Simulation summary

| Formula | Space group | Case | Functional | Result |
|---|---|---|---|---|
| Rh1 Sb2 Sr6 | - | (10-10)-cut slab, around 8 Å in thickness, indices relative to the ordered structure's axes, outermost Sr exchanged for Ba | HISS+SOC | DOS near EF (about ±0.2 eV) 0.501 states/eV per atom |
| Au3 Cu3 Ga1(0001) | P63/m | 9.0 Å thick layer | vdW-DF3-opt1 | DOS near EF (about ±0.2 eV) 0.291 states/eV per atom |
| Co1 Cr1 P2 | Pmc21 | - | WC | DOS near EF (about ±0.2 eV) 0.526 states/eV per atom; spin polarization around the Fermi energy -13.11 %; max. atomic spin moment ms 0.878 Bohr magnetons |
| Ni2 Y1 Zn1(001) | Pmma | 13.0 Å thick layer | LDA | DOS near EF (about ±0.2 eV) 0.629 states/eV per atom |